First-principles data

compound & case & theory & remark & result \\
\hline
monolayer of MoS2 & one impact of a neutral 25 eV Ar atom, incident along the normal, aimed at a point 0.1 Å from the highest atom, which is S, on a line that passes 0.10 Å from S at the top and 1.73 Å from Mo 1.6 Å below the top, slab at 0 K, at the moment of the greatest force on the projectile & r2SCAN molecular dynamics & one trajectory, not a mean & force on the projectile 28.8 eV/Å; distance from the projectile to the nearest S atom 1.59 Å; depth of the projectile (below the host's highest atom, negative above it) -1.29 Å; kinetic energy of the projectile 6.95 eV \\
amorphous SiO₂ with OSiMe3 and OH coverages of 2.1 and 2.1 nm⁻² respectively & one impact of a neutral 50 eV Ar atom, 0° incidence, aim 0.1 Å from the highest Si atom, line of flight 1.55 Å from H at +1.8 Å and 1.67 Å from H at +1.9 Å relative to the top, T_slab = 0 K, at the peak of the force on the projectile & r2SCAN molecular dynamics & one trajectory, not a mean; a learned potential made the glass & force on the projectile 79.6 eV/Å; distance from the projectile to the nearest Si atom 1.37 Å; depth of the projectile (below the host's highest atom, negative above it) -1.19 Å \\
initially bare Si(100), with buckled dimers (p(2×2)), after adding 13.5 F per nm² & one impact of a neutral 5 eV Cl atom, incident along the normal, aimed at a point 0.1 Å from the highest Si atom, on a line that passes 1.30 Å from F 0.8 Å above the top and 1.50 Å from F 0.6 Å above the top, slab at 0 K, at the moment of the greatest force on the projectile & r2SCAN molecular dynamics & one trajectory, not a mean & force on the projectile 13.8 eV/Å; distance from the projectile to the nearest Si atom 1.74 Å; depth of the projectile (below the host's highest atom, negative above it) -1.86 Å; kinetic energy of the projectile 0.67 eV \\
freestanding 1L h-BN & one impact of a neutral 5 eV F atom, incident along the normal, aimed at a point 0.1 Å from the highest B atom, on a line that passes 0.10 Å from B at the top and 1.38 Å from N at the top, slab at 0 K, at the moment of the greatest force on the projectile & r2SCAN molecular dynamics & one trajectory, not a mean & force on the projectile 31.0 eV/Å; distance from the projectile to the nearest B atom 1.07 Å; depth of the projectile (below the host's highest atom, negative above it) -1.26 Å; kinetic energy of the projectile 0.85 eV \\
fluorinated monoclinic HfO2(-111), with 18.3 F per nm², after 4.6 exchanges per nm² of O for 2 F & one impact of a neutral 50 eV Ar atom, incident along the normal, aimed at a point 0.1 Å from the highest Hf atom, on a line that passes 1.35 Å from F 1.2 Å above the top and 1.67 Å from F 1.0 Å above the top, slab at 0 K, at the moment of the greatest force on the projectile & r2SCAN molecular dynamics & one trajectory, not a mean & force on the projectile 115.8 eV/Å; distance from the projectile to the nearest Hf atom 1.44 Å; depth of the projectile (below the host's highest atom, negative above it) -1.37 Å; kinetic energy of the projectile 1.83 eV \\
free-standing SLG & one impact of a neutral 15 eV Ar atom, polar angle 0°, aim offset 0.1 Å from the middle of the largest open gap between the top atoms, incoming line 1.32 Å from C (top) and 1.36 Å from C (top), 0 K substrate, at the moment the projectile feels the largest force & r2SCAN molecular dynamics & one trajectory, not a mean & force on the projectile 20.2 eV/Å; distance from the projectile to the nearest C atom 2.07 Å; depth of the projectile (below the host's highest atom, negative above it) -1.31 Å; kinetic energy of the projectile 2.18 eV \\
bare W(110) & one impact of a neutral 75 eV Ar atom, incident along the normal, aimed at a point 0.1 Å from the highest W atom, on a line that passes 0.10 Å from W at the top and 1.48 Å from W 2.1 Å below the top, slab at 0 K, at the moment of the greatest force on the projectile & r2SCAN molecular dynamics & one trajectory, not a mean & force on the projectile 240.5 eV/Å; distance from the projectile to the nearest W atom 1.23 Å; depth of the projectile (below the host's highest atom, negative above it) -1.17 Å; kinetic energy of the projectile 3.38 eV \\